Computed values

free pair of neutral arsenic atoms, head-on impact, CM-frame energies, lowest electronic state obtained by scalar-relativistic r2SCAN (remark: not checked against measurements) → r$_{min}$ at 1 eV 1.664 Å, r$_{min}$ at 3 eV 1.609 Å, r$_{min}$ at 10 eV 1.479 Å, r$_{min}$ at 30 eV 1.289 Å, r$_{min}$ at 100 eV 1.031 Å, r$_{min}$ at 300 eV 0.809 Å
isolated neutral Si–Br diatomic system, head-on impact, CM-frame energies, lowest electronic state obtained by scalar-relativistic PBE0 (remark: not checked against measurements) → r$_{min}$ at 1 eV 1.677 Å, r$_{min}$ at 3 eV 1.614 Å, r$_{min}$ at 10 eV 1.470 Å, r$_{min}$ at 30 eV 1.267 Å, r$_{min}$ at 100 eV 0.979 Å, r$_{min}$ at 300 eV 0.722 Å
an isolated pair of neutral Ar and Sb atoms, lowest electronic state found, head-on collision, by centre-of-mass energy by scalar-relativistic ωB97M-V (remark: not checked against measurements) → r$_{min}$ at 1000 eV 0.596 Å, r$_{min}$ at 3000 eV 0.4013 Å
an isolated pair of neutral Co and Pb atoms, lowest electronic state found, head-on collision, by centre-of-mass energy by scalar-relativistic ωB97M-V (remark: not checked against measurements; lacks spin-orbit coupling, which matters here) → r$_{min}$ at 1 eV 1.978 Å, r$_{min}$ at 3 eV 1.861 Å, r$_{min}$ at 10 eV 1.662 Å, r$_{min}$ at 30 eV 1.425 Å, r$_{min}$ at 100 eV 1.147 Å